r2SCAN+U+rVV10 run on MnIBr4 [C2/c] finished: site moments (Mn) = 4.32 μB, site moments (I) = -0.19 μB
r2SCAN run on FeRh2S4 [Fd-3m], (111) surface, ending in half a plane of Rh over S, from the bulk band edges finished: ionization energy = 5.80 eV